Simulation summary

Compound; System; Method; Remark; Result
BAs (space group F-43m) doped with Mg to 2.3×10²¹ cm⁻³ (6.25% substitution of B); periodic dopants in charge state q = 0, undoped lattice parameters from r2SCAN, w/o SOC; HSE06 on r²SCAN geometries; not checked against measurements; "Bloch character of the unfolded band at the Fermi energy 55 %; Mg-projected weight of the band at EF 3.5 %; site-projected band weight at the Fermi surface (replaced atom, before doping) 2.8 %"
GaSb (F-43m) with Se on 6.25% of the Sb sites (1.1×10²¹ cm⁻³); periodic array of neutral dopants, at the undoped r2SCAN+rVV10 lattice, no spin-orbit coupling; r²SCAN; not checked against measurements; "Bloch character of the unfolded band at the Fermi energy 63 %; Se-projected weight of the band at EF 6.9 %; site-projected band weight at the Fermi surface (replaced atom, before doping) 3.3 %"
rutile GeO2 (P42/mnm) with H at 2.08% of the O positions and a dopant density of 1.5 × 10²¹ /cm³; periodic dopants in charge state q = 0, undoped lattice parameters from r2SCAN, w/o SOC; HSE06 on r²SCAN geometries; not checked against measurements; "Bloch character of the unfolded band at the Fermi energy 57 %; H-projected weight of the band at EF 0.7 %; site-projected band weight at the Fermi surface (replaced atom, before doping) 0.9 %"
crystalline silicon (Fd-3m) with 3.9×10²⁰ cm⁻³ of indium impurities occupying 0.781% of the lattice sites; periodic dopants in charge state q = 0, undoped lattice parameters from r2SCAN, w/o SOC; LAK on r²SCAN geometries; not checked against measurements; "Bloch character of the unfolded band at the Fermi energy 65 %; In-projected weight of the band at EF 10 %; site-projected band weight at the Fermi surface (replaced atom, before doping) 0.8 %"
GaAs (space group F-43m) doped with Ca to 1.4×10²¹ cm⁻³ (6.25% substitution of Ga); periodic dopants in charge state q = 0, undoped lattice parameters from r2SCAN, w/o SOC; TASK on r²SCAN geometries; not checked against measurements; "Bloch character of the unfolded band at the Fermi energy 61 %; Ca-projected weight of the band at EF 5.1 %; site-projected band weight at the Fermi surface (replaced atom, before doping) 1.7 %"
substitutionally doped 2H-WSe2 (P63/mmc, Cl on Se, site fraction 6.25%, N_Cl = 2.0×10²¹ cm⁻³); bulk layered material, ordered neutral dopants, lattice constants fixed at pristine r2SCAN+rVV10 values, SOC neglected; r²SCAN on r²SCAN+rVV10 geometries; not checked against measurements; "Bloch character of the unfolded band at the Fermi energy 64 %; Cl-projected weight of the band at EF 3.4 %; site-projected band weight at the Fermi surface (replaced atom, before doping) 2.3 %"